Calculated properties

Compound	Space group	Method	Refractive index n (λ → ∞)	Electronic dielectric constant	Index of refraction n for 589 nm light	Δn (long-wavelength limit)	Birefringence Δn at 589 nm	Reciprocal dispersive power
KRbB2Br8	R-3	r2SCAN+rVV10 shifted to the HSE06 gap	1.76	3.09	1.79	0.013	0.014	39
BeCsI3	C2/m	r2SCAN+rVV10 shifted to the HSE06 gap	1.90	3.63	1.95	0.035	0.039	27
HfCs4S4	I-42m	r2SCAN+rVV10 shifted to the HSE06 gap	1.91	3.66	1.98	0.010	0.010	19
C10H10N4S	P-1	r2SCAN+rVV10 shifted to the HSE06 gap	1.89	3.57	1.98	0.562	0.688	11